C40 tantalum digermanide(0001), film thickness 6.8 Å | DFT-r2SCAN (remark: doubtful: it includes the strain energy of another functional's geometry) | surface energy 1.94 J/m²
NaCl-type barium telluride(110), film thickness 19.7 Å | DFT-PBEsol | surface energy 0.56 J/m²
alpha-PbF2 (Pnma), (001) surface, 7.6 Å film | MACE-MPA-0 (machine-learned potential) | surface energy 0.19 J/m²
Pb2SnSe3(11-20) (P-3m1, #164), film thickness 6.4 Å | PET-MAD-S 1.6 (machine-learned potential) | surface energy 0.56 J/m²
mercuric sulfate(100) (Pmn21, #31), film thickness 16.4 Å | DFT-PBE (remark: doubtful: it includes the strain energy of another functional's geometry) | surface energy 0.23 J/m²
cubic CsO4Cl(110), film thickness 11.4 Å | PET-OMat-S (machine-learned potential) (remark: doubtful: the cells may differ in a second way, such as a distortion that only some of them made, so their differences needn't come from the stated change) | surface energy 0.12 J/m²
NiB (Cmcm), (100) surface, 8.7 Å film | MACE-MPA-0 (machine-learned potential) | surface energy 2.76 J/m²
Si2CGe (P3m1), (11-20) surface, 6.8 Å film | DFT-r2SCAN (remark: doubtful: it includes the strain energy of another functional's geometry) | surface energy 0.41 J/m²